Task: estimate the r2SCAN+rVV10 result for scheelite-type CaMoO4 in I41/a.
Answer: shear modulus 43 GPa and Young's modulus 110 GPa
Experiment gives it a shear modulus of 40 GPa (tetragonal, single crystal, 298 K, Hill average of single-crystal constants, adiabatic, ultrasonic pulse) and a Young's modulus of 103 GPa.

Task: estimate the DFT (r2SCAN) result for Ni4P3S5 in R3.
Answer: volume 14 Å³/atom

Q: What does r2SCAN+rVV10 give for Mg2CdZn2Se5 in Cmc21?
A: The volume is 25 Å³/atom.

Q: What does hybrid DFT (HSE06) give for triclinic Hf1 O8 Zr3 in P1̄?
A: The calculated least direct gap is 5.35 eV.

Task: estimate the r2SCAN's bands fitted to HSE06's (with spin-orbit coupling) result for tetragonal Au4 Ge1 O4 in P4₂/n.
Answer: band gap of the bands used, in HSE06 with spin-orbit coupling 1.21 eV

Q: What does DFT (r2SCAN) give for the (2 0 1) surface plane of orthorhombic Ca1 Pd1 Zn1 in Pnma?
A: The surface energy is 1.0 J/m2.

Q: What does DFT (r2SCAN) give for the (1 1 0) surface plane of orthorhombic Mg1 S3 Zn2 in Cmc2₁?
A: The surface energy is 0.5 J/m2.

Task: estimate the spin-polarised G0W0 from r2SCAN+U (with r2SCAN+U's spin-orbit coupling added) result for ZnFeF4 in Cmmm (start: r²SCAN+U).
Answer: margin from the conduction edge up to the lowest empty d level by G0W0 from r2SCAN+U with spin-orbit coupling 2.23 eV

Task: estimate the DFT (r2SCAN) result for Ga2Ti5N3 in R-3m.
Answer: calculated band gap 0.0 eV

Q: What does hybrid DFT (HSE06) give for rhombohedral Hg1 P1 in R3̄m?
A: The calculated band gap is 0.2 eV.

Task: estimate the DFT (r2SCAN) result for monoclinic Ca3 Cr2 O14 Si4 in C2/c.
Answer: density 3.51 g/cm³, energy above competing phases 55 meV/atom and cohesive energy 6.14 eV/atom

Task: estimate the Ziman's formula (on r2SCAN's electron-phonon coupling, with PBEsol's spin-orbit correction) result for L21 Au₂HfIn.
Answer: rise of the phonon-limited resistivity with temperature at 300 K in r2SCAN, with any correction for spin-orbit coupling 0.338 % per K

Task: estimate the Boltzmann equation in r2SCAN result for orthorhombic ZnGeN₂ in Pna2₁.
Answer: share of the lattice thermal conductivity that is tunnelling between modes at 300 K by the Boltzmann equation in r2SCAN 0.00 %, ratio of the best direction's lattice thermal conductivity to the worst's at 300 K by the Boltzmann equation in r2SCAN 1.07, lattice thermal conductivity in r2SCAN at 300 K in the worst direction 61.9 W/(m K), mean width of the phonons, as a share of their frequency, at 300 K by the Boltzmann equation in r2SCAN 0.70 % and mean lattice thermal conductivity at 300 K by the Boltzmann equation in r2SCAN 63.95 W/(m K)

Q: What does DFT (PBEsol) give for tetragonal Mo1 Sc2 in P4/nmm (wavelength: 633, thickness: 10)?
A: The least plasma energy over polarisations is 1.94 eV, the ratio of the second-greatest to the greatest of the three principal plasma energies is 1, the reflectance at 633 nm is 53 %, the plasmonic quality −ε1/ε2 at 633 nm is 0.02, the lightness L* is 78 and the redness a* is 0.00.

Task: estimate the DFT (r2SCAN) result for scheelite-type PbMoO₄.
Answer: lattice thermal conductivity along a at 300 K by the Boltzmann equation in r2SCAN 1.40 W/(m K), lattice thermal conductivity along b at 300 K by the Boltzmann equation in r2SCAN 1.40 W/(m K), lattice thermal conductivity along c at 300 K by the Boltzmann equation in r2SCAN 1.24 W/(m K), free path beyond which half of the heat is carried at 300 K by the Boltzmann equation in r2SCAN 4.3 nm, mean lattice thermal conductivity with one isotope of each element at 300 K by the Boltzmann equation in r2SCAN 1.35 W/(m K) and share of the heat-carrying phonons' scattering that is by four-phonon collisions at 300 K by the Boltzmann equation in r2SCAN 15.8 %
As measured, it has a thermal conductivity of 1.5 W/(m K) (same along a and c) and a thermal conductivity of 1.5 W/(m K) (along c).

Task: estimate the DFT (PBEsol) result for Ti2V in I4/mmm.
Answer: density 5.30 g/cm³, energy above competing phases 101 meV/atom and states at Fermi level 1.88 per eV per atom

Q: What does hybrid DFT (HSE06) give for rhombohedral Cd4 S3 Se1 in R3m?
A: The calculated least direct gap is 1.68 eV.

Task: estimate the r2SCAN with independent particles and HSE06's gap, where absorption reaches 1 per μm result for orthorhombic Ge1 Mg2 O4 in Cmc2₁ (gap: HSE06, wavelength: 420, thickness: 500) (remark: by direct transitions alone, 0.19 eV above the indirect gap).
Answer: photon energy at which absorption reaches 1 per μm 5.80 eV

Task: estimate the Boltzmann equation in the hybrid HSE06 result for trigonal Mg2 O3 V1 in P3̄m1.
Answer: share of the lattice thermal conductivity that is tunnelling between modes at 300 K by the Boltzmann equation in HSE06 0.82 % and mean width of the phonons, as a share of their frequency, in HSE06 at 300 K 0.6 %

Q: What does hybrid DFT (HSE06) give for rhombohedral Ag3 N1 O3 Se1 in R3c?
A: The net moment is 0.0 μB/atom.

Task: estimate the r2SCAN+U result for tetragonal Ba2 Ge2 Mg1 O7 in P4̄2₁m.
Answer: volume 16 Å³/atom

Task: estimate the r2SCAN+rVV10 result for tetragonal Cu2 Ge1 Mg1 Te4 in I4̄2m.
Answer: lattice thermal conductivity in its best direction at 300 K by the Boltzmann equation in r2SCAN 6.68 W/(m K)

Task: estimate the DFT (r2SCAN) result for tetragonal Al5 Mn3 in P4/mmm.
Answer: width of the hyperbolic range of photon energy 0.00 eV, chroma C* 2, lightness L* 82, redness a* -1, yellowness b* 2 and least plasma energy over polarisations 2.53 eV

Q: What does r2SCAN+U give for TiV2O4 in Imma?
A: The largest atomic moment is 2.11 μB, the magnetisation is 0.00 T and the lead of parallel spins over the best other order is -213 meV per magnetic atom.